Within hybrid DFT (HSE06), interstitial Ru in diamond cubic Si (space group Fd-3m) (in its lowest form at each charge) is found to have a change in formation energy at a hydrostatic volume change of -1.5% (charge -1, Fermi level at the valence band top) of -2 meV and a change in formation energy at a hydrostatic volume change of +1.5% (charge -1, Fermi level at the valence band top) of 3 meV.
Within hybrid DFT (HSE06), N on O's site next to interstitial H in HfO2 (space group Pca21) (in its lowest form at each charge) (remark: not checked against measurements) is found to have a change in formation energy at a hydrostatic volume change of -1.5% (charge -2, Fermi level at the valence band top) of 133 meV, a change in formation energy at a hydrostatic volume change of +1.5% (charge -2, Fermi level at the valence band top) of -124 meV, a change in formation energy at -2% biaxial strain in the (001) plane (charge -2, Fermi level at the valence band top) of 34 meV, a change in formation energy at +2% biaxial strain in the (001) plane (charge -2, Fermi level at the valence band top) of -145 meV, a change in formation energy at -1% strain under uniaxial stress along [100] (charge -2, Fermi level at the valence band top) of -40 meV and a change in formation energy at +1% strain under uniaxial stress along [100] (charge -2, Fermi level at the valence band top) of 34 meV.